First-principles data

Task: estimate the DFT-LDA result for α-Sn in Fd-3m (+0.5% biaxial strain in the (111) plane).
Answer: DOS within ~0.2 eV of E_F 0.068 states/eV per atom, strain energy E_s 0.391 meV/atom and mean biaxial stress (tension positive) 0.407 GPa

Q: What does r2SCAN meta-GGA give for trigonal TiCoNi2Al2 intermetallic in P3m1 (+3% biaxial strain in the (0001) plane)?
A: The DOS within ~0.2 eV of E_F is 0.797 states/eV per atom.

Q: What does DFT (PBEsol) give for MgGa2SiO6 in P-6m2 (at 3 GPa)?
A: The theoretical electronic band gap is 0.65 eV.

Task: estimate the DFT (PBE) result for trigonal Co3Ni2Cu intermetallic in P-3m1.
Answer: cell volume per atom 11.0 Å3/atom

Task: estimate the DFT (PBEsol) result for TaW in Cmmm (+1.5% uniaxial strain along [100]).
Answer: softest optical mode frequency at q = 0 (negative if unstable) 140.4 1/cm

Q: What does LAK give for trigonal niobium molybdenum nitride (NbMo7N8) in P3m1?
A: The DOS within ~0.4 eV of E_F is 0.416 states/eV per atom.

Task: estimate the DFT (PBE) result for orthorhombic calcium manganese tin oxide (CaMnSnO4) in Imma (+1% uniaxial strain along [100]).
Answer: largest on-site spin moment 4.434 μB, strain energy E_s 0.532 meV/atom and axial stress under uniaxial loading (tensile positive) 1.298 GPa

Q: What does RPBE give for a sheet of Bi2BrICl4 (+0.5% biaxial strain in its plane)?
A: The CBM effective mass is 0.75 mₑ.